Relaxed structures from a DFT study of the aqueous cleavage of the Mo-O bond of MoO2(OH)-OMoO2OH (a cluster model of MoO3) by water; 3 further explicit waters, hydrolysis

They can include metastable forms and fragments. Learned potentials proposed many of the starting structures.

The products' complex (10 H, 2 Mo and 11 O atoms, singlet), relaxed in B3LYP-D4 in a continuum of water:
23
pbc="F F F"
O -1.036 1.993 -0.155
Mo 0.539 2.546 0.412
O 0.67 4.244 0.174
O -0.718 0.195 -2.136
O 1.755 1.721 -0.511
Mo -0.765 -1.873 -1.137
O 0.266 -2.405 -2.628
O -0.54 -3.119 -0.006
O -2.329 -2.089 -1.759
O 1.209 -0.984 -0.408
O 0.517 -0.684 2.26
O 0.787 2.056 2.243
O -1.444 -0.613 0.485
H -1.368 0.271 -2.854
H 0.658 0.267 2.472
H 1.205 -2.615 -2.481
H 1.229 -0.999 0.577
H -0.868 0.974 -1.541
H 0.576 -1.174 3.093
H -1.453 0.363 0.295
H 0.534 2.672 2.952
H -0.845 -0.702 1.284
H 1.422 -0.046 -0.633

The reactants' complex (10 H, 2 Mo and 11 O atoms, singlet), relaxed in B3LYP-D4 in a continuum of water:
23
pbc="F F F"
O 1.536 -0.783 -2.011
Mo 0.239 0.162 -2.713
O 0.379 0.147 -4.429
O 0.355 1.796 -2.137
O -1.449 -0.578 -2.198
Mo -2.394 -1.05 -0.663
O -1.553 -2.296 0.165
O -3.941 -1.619 -1.107
O -2.587 0.396 0.439
O -0.759 0.991 2.075
O 0.478 -1.524 1.895
O 1.18 2.106 0.436
O 2.183 -0.272 0.429
H -0.204 -1.941 1.32
H -1.836 0.655 1.129
H -0.319 0.127 2.231
H -0.099 1.507 1.558
H 0.783 -2.208 2.512
H 1.553 -0.817 1.024
H 1.723 2.897 0.584
H 0.873 2.139 -0.505
H 1.881 0.701 0.502
H 1.977 -0.533 -0.537

The reactants' complex (10 H, 2 Mo and 11 O atoms, singlet), relaxed in B3LYP-D4 in a continuum of water:
23
pbc="F F F"
O -0.14 -1.78 -3.34
Mo -0.262 -0.291 -2.524
O -1.302 0.661 -3.479
O -0.115 1.491 -1.011
O -1.625 -0.8 -1.176
Mo -1.982 -1.296 0.545
O -0.802 -2.437 1.035
O -3.533 -2.017 0.612
O -1.95 0.182 1.674
O 0.278 0.655 3.055
O 1.443 0.459 -2.975
O 1.157 -1.266 -0.888
O 1.778 0.806 0.761
H 0.61 1.368 -0.343
H -1.124 0.384 2.208
H 0.248 1.45 3.612
H 0.489 -0.074 3.661
H 1.534 1.422 -2.882
H 2.636 1.242 0.873
H 1.506 -0.595 -0.251
H 0.727 -1.937 -0.329
H 1.355 0.772 1.652
H -0.928 1.599 -0.49
